Within RPBE//r²SCAN+rVV10, the etch step *Ga + *AsH2 + HF(g) → *Ga-F + AsH3(g) (HF turning AsH2 into AsH3, with its F going to Ga; once the site has reacted with 2 HF) on bare In0.5Ga0.5As(110) (1.46 nm² cell) (remark: not checked against measurements; a higher saddle may lie on the way; the alloy is an ordered stand-in; the saddle covers only a later part of the step) is found to have a ΔE‡ relative to the adsorbed reactants of 0.63 eV and a transition-state energy relative to the separated reactants of 0.30 eV.